Computed values

Compound; Case; Method; Remark; Bader charge of C (ground state) [e]; Bader charge of C (with the core hole, counting its charge) [e]; Adsorbate's gain of Bader electrons with the core hole (which overstates the charge transfer)
fluorinated monoclinic HfO2(-111) surface (18.3 F/nm²); C atom (bonded to H and 3 F) of intact adsorbed CHF3, 0.76 nm⁻² coverage; r2SCAN on r2SCAN+rVV10 geometries; the surface is metastable, as it has a lower form; 1.79; 0.90; 0.07